First-principles data

| Formula | Symmetry | System | Method | Lattice parameter a [Å] | b lattice parameter [Å] | Unit-cell edge length c [Å] | Average distance from the impurity site to the 6 nearest atoms [Å] | ΔV<sub>atom</sub>/V<sub>atom</sub> [%] |
|---|---|---|---|---|---|---|---|---|
| cobalt pyroborate | P-1, triclinic | Al<sub>Co</sub> center (site 2 of 2), 1 in 8 | DFT-HSE06 | 3.190 | 6.109 | 9.154 | 1.921 | -1.540 |